According to HSE06+D3(BJ), UO$_2$Br [Cmcm] has a largest spin moment on one atom of 0.867 μB.